Simulation summary

PbMg2IBr5 (Pm) | TPSS (remark: doubtful: it includes the strain energy of another functional's geometry) | ΔE_mix vs. R3m PbMg2I6 and R3m PbMg2Br6 8.936 meV/atom